individual chromium adatom on the surface of monolayer 1T-ZrS2 / r2SCAN+rVV10 (remark: may depend on the cell and k-mesh) / distance to the closest S atom at the transition state for the easiest surface hop 2.32 Å / height above the topmost atom of the clean surface at the saddle point of the lowest-barrier hop 1.29 Å / Bader charge at the saddle point of the lowest-barrier hop 0.92 e / absolute Hirshfeld spin moment of the adatom at the saddle point of the easiest hop 4.35 Bohr magnetons
a single H adatom on monolayer 1T-PtS2 / r2SCAN+rVV10 / shortest distance to an S atom at the most stable adsorption site 1.37 Å / Δz from the clean surface's topmost atom, at the most stable binding site 1.13 Å / QTAIM (Bader) charge at the minimum-energy site 0.02 e / unsigned Hirshfeld spin moment of the adatom in its ground-state adsorption site 0.02 Bohr magnetons